An O vacancy (charge +1; spin moment 1 μB; 0.8 Å into the monoclinic HfO2 from the interface; nearest its centre are Hf at 1.9 Å, Hf at 2.2 Å and O at 2.4 Å) in a stack of amorphous SiO₂ with a monoclinic HfO₂(001) overlayer was studied in PBEsol on HSE06 geometries (remark: atoms' shifts narrowly missed their lab check; one small model of the interface), where its initial-state Hf 4f binding energy shift due to the defect, for a single atom 1.9 Å from the defect centre equals 0.98 eV, its initial-state Hf 4f binding energy shift due to the defect, for a single atom 2.2 Å from the defect centre equals 0.64 eV, its initial-state O 1s binding energy shift due to the defect, for a single atom 2.4 Å from the defect centre equals 0.47 eV, its initial-state O 1s binding energy shift due to the defect, for a single atom 2.7 Å from the defect centre equals 0.52 eV, its defect-induced O 1s core-level binding energy shift (initial-state approximation, mean of 3 atoms at 2.9 Å from the defect centre, lower-valued of 2 groups there) equals 0.34 eV and its initial-state O 1s core-level shift (CLS) in binding energy due to the defect for a single atom at 2.9 Å from its centre (higher in value of 2 inequivalent sites there) equals 0.48 eV. An O vacancy with added 2 F (charge +2; 1.5 Å into the amorphous HfO2 from the interface; nearest its centre are F at 0.9 Å, F at 1.8 Å and Hf at 1.9 Å) in a stack of a-HfO₂-coated a-InGa₃Zn₂O₈ was studied in PBEsol on HSE06 geometries (remark: atoms' shifts narrowly missed their lab check; one small model of the interface; includes a wider rearrangement of the stack), where its initial-state Hf 4f binding energy shift due to the defect, for a single atom 1.9 Å from the defect centre equals 0.27 eV, its initial-state Zn 2p binding energy shift due to the defect, for a single atom 2.0 Å from the defect centre equals -0.11 eV, its initial-state O 1s binding energy shift due to the defect, for a single atom 2.2 Å from the defect centre equals 0.11 eV, its initial-state Hf 4f binding energy shift due to the defect, for a single atom 2.3 Å from the defect centre equals 0.32 eV, its initial-state O 1s binding energy shift due to the defect, for a single atom 2.5 Å from the defect centre equals 0.24 eV and its defect-induced O 1s BE shift without final-state effects (mean of 2 atoms 2.6 Å from the defect center) equals 0.49 eV.